Computed values

crystal  space group  case  theory  remark  result
Hf6Mn3Ni2Ir intermetallic  No. 71  -  r2SCAN meta-GGA  -  crystal density 13.44 g cm⁻³; average nearest-neighbor distance 2.731 Å; unit-cell parameter a 4.486 Å; unit cell dimension b 6.330 Å; unit-cell edge length c 13.45 Å; mean bond length at the Ir site for 8-fold coordination 2.762 Å
copper telluride (Cu3Te2)  No. 99  -  WC  -  density of states within about 0.2 eV of the Fermi energy 0.409 states/eV per atom
indium gallium phosphide (In4GaP5)  No. 82  uniaxially strained by -3% along [100]  MACE-MPA-0 (machine-learned potential)  -  strain energy per atom 4.604 meV per atom; axial stress under uniaxial loading (tensile positive) -1.917 GPa
hafnium indium nitride (Hf3InN4)  No. 221  -  r2SCAN meta-GGA  -  formation enthalpy -1.26 eV/atom
BiSb3P4O4  No. 1  -  rVV10  -  formation enthalpy -0.82 eV/atom
Cd2Mg2S3Se  No. 160  -  DFT-LDA  -  formation enthalpy -1.02 eV/atom
Be3Zn3S5Se  No. 156  +1% isotropic strain within the (0001) plane  MGGAC  -  computed direct gap E_g,dir 3.559 eV
LaBi2O4Br  P4/mmm  +1.6% uniaxial strain along [100]  vdW-DF3-opt1  -  volume per atom 18.3 Å³ per atom
InGaAl4P2As4  No. 8  +3% isotropic strain within the (100) plane  AM05  -  strain energy per atom 18.85 meV per atom; half-trace of the in-plane stress tensor (compression negative) 4.260 GPa
SnSi2CGe2  I-4m2  -  DFT (PBEsol)  -  volume per atom 18.9 Å³ per atom
Pb3Sn2S3Se2  R3m  -  DFT (PBEsol)  without LO-TO splitting  highest optical phonon frequency at Γ 226 cm^-1
CdPb2SeTe2  No. 119  -  r2SCAN meta-GGA  doubtful  m_e* 0.49 m0